Computed values

crystal	symmetry	case	theory	remark	result	measured
potassium neodymium oxide KNdO2	R-3m	-	HSE06	4f levels left out	calculated smallest valence-to-conduction band separation at the same k-point 5.19 eV	-
vanadium tungsten oxide V2WO6	P-31m	-	r2SCAN	-	D_calc 6.96 g/cm3; formation energy ΔEcp relative to the most competing phases 25 meV atom⁻¹; atomization energy per atom 6.33 eV per atom; DOS at EF 0.29 per eV per atom	V2WO6 (trirutile, P42/mnm): density 6.64 g/cm³ (powder, X-ray density)
GeSbAsTe	R3m	-	vdW-DF3-opt2	-	volume 27.0 Å3/atom	-
calcium iron vanadium oxide Ca2Fe2VO8	P1	-	r2SCAN	-	max. atomic moment 3.69 Bohr magnetons; spontaneous magnetization 0.00 T; lowest energy among non-FM spin configurations, referenced to FM -50 meV per magnetic atom	-
IrPSe	R3	-	r2SCAN	-	volume 16.5 Å3/atom	-
LiTaOF4	I-4	-	HSE06	-	calculated smallest valence-to-conduction band separation at the same k-point 6.12 eV	-
ruthenium vanadium antimonide Ru2VSb	Fm-3m	-	r2SCAN	-	volume 15.1 Å3/atom	-
barium bismuth aluminum sulfide BaBiAlS4	P2_1/c	compare: mixture	PBE	-	electronic band gap at the PBE level 2.31 eV	-
intermetallic Hg4Bi5	R-3m	-	r2SCAN	-	D_calc 11.67 g/cm3; formation energy ΔEcp relative to the most competing phases 107 meV atom⁻¹; atomization energy per atom 1.37 eV per atom; DOS at EF 0.44 per eV per atom	-
ZrTe4Cl4	Cm	-	r2SCAN+D4	-	ΔHf -1.05 eV per atom	-
beryllium zirconium nitride BeZrN2	Cmcm	-	r2SCAN	-	ΔHf -1.51 eV per atom	-
sodium barium niobium oxide NaBa2Nb3O10	Amm2	-	HSE06	-	calculated bandgap 2.19 eV	-